According to HSE, Pt at the Pd position (next to 4 Ag and 8 Pd) in tetragonal AgAuPd6 [P4/mmm] (substitution level 1/24) has a ΔE_sub of 0.07 eV.

According to DFT-LDA, the (001) surface of SrPtIn [P213] (14.0 Å film) (remark: doubtful: it includes the strain energy of another functional's geometry) has a γ_surf of 0.91 J m-2.

At the r²SCAN level, orthorhombic Sc2SbS (001) [Pnma] (film 13.1 angstroms in thickness) shows a mean NN distance of 2.577 Å, a film thickness measured between the outermost atomic centers of 12.20 Å and a smallest interatomic separation of 2.371 Å.

At the HSE level, a neutral Mg vacancy in monoclinic CuMgKS2 [P2/c] (calculated in a cell of 40 atoms) (remark: doubtful: a hybrid seldom loses a moment, so this one has probably kept a false state from its start) shows a calculated largest energy gap near the Fermi level of 2.671 eV, a calculated energy of the lowest unoccupied state relative to the highest occupied state of 0.554 eV, a total magnetic moment per cell of 0.000 Bohr magnetons and a largest single-site spin moment (m_max) of 0.407 Bohr magnetons.

According to GGA-PBEsol, a neutral H interstitial defect in cubic Pt12W [Im-3] (calculated in a cell of 26 atoms) has a D(E) averaged from about 0.4 eV below to about 0.4 eV above EF of 1.012 states/eV per atom.

At the PET-OMat-S (machine-learned potential) level, monoclinic InBa2Te4 (001) [P21/m] (film 9.3 angstroms in thickness) shows a γ_surf of 0.19 J m-2.

According to HISS, a neutral Ir-on-Ga antisite in tetragonal Ga2IrRuSr [I-4m2] (calculated in a cell of 25 atoms) has a D(E) averaged from about 0.4 eV below to about 0.4 eV above EF of 0.398 states/eV per atom.

At the r²SCAN level, triclinic Ba2PN3 (001) [P-1] (film 18.8 angstroms in thickness) shows a γ_surf of 0.86 J m-2.

According to GGA-PBEsol, monoclinic Pd8Fe2Sb [C2/m] has a smallest interatomic separation of 2.574 Å.

At the r²SCAN level, a neutral As vacancy (site 2 of 2) in orthorhombic Al2In2NAs3 [Amm2] (32-site supercell, all Δμ = 0 relative to the elemental phases) shows a formation energy E_f of 1.27 eV.

According to DFT-LDA, InSb2Te2Se2 [P2/m] (remark: doubtful: it includes the strain energy of another functional's geometry) has an energy relative to the composition-weighted average of InSb2Te4 and InSb2Se4 in their R-3m forms of 15.70 meV per atom.

At the HSEsol level, tetragonal barium iron tantalate [P4/mmm] (remark: not the ground state) shows a largest single-site spin moment (m_max) of 4.168 Bohr magnetons.

According to r2SCAN+D3(BJ), orthorhombic Sn2HfSiO8 (010) [Immm] (film 9.8 angstroms in thickness) has an E_vac − E_VBM of 6.78 eV.

According to HSE, P at the S position in orthorhombic InY3S [Cmcm] (substitution level 1/6) has a ΔE_sub of 0.88 eV.

At the r²SCAN level, cubic CuCoTi2 (110) [Fm-3m] (film 4.2 angstroms in thickness) shows a workfunction of 3.99 eV.

At the DFT-LDA level, a thin (001)-oriented layer of vanadium tetraphosphide (~8 Å thick) shows a workfunction of 5.27 eV.